Br8Mn3Rb2 [R-3m, #166] by r2SCAN+U+rVV10 shifted to the HSE06 gap → refractive index at 589 nm (across c) 1.81, refractive index at 589 nm (along c) 1.80
Cu4Ni3Y2 [Fmmm, #69] by r2SCAN → states at the Fermi level per eV per atom of its element (Y 4d) 0.77, states at the Fermi level per eV per atom of its element (Ni 3d) 0.65, states at the Fermi level per eV per atom of its element (Cu 3d) 0.11
K2Li2Se4Zr [C2/m, #12] by r2SCAN → volume 24.5 Å³/atom
MgZr2Sn [I4/mmm] by r2SCAN → interband ε2 (0.5 eV) 34, interband ε2 (0.75 eV) 29, interband ε2 (1 eV) 23, interband ε2 (1.25 eV) 24, interband ε2 (1.5 eV) 21, interband ε2 (2 eV) 18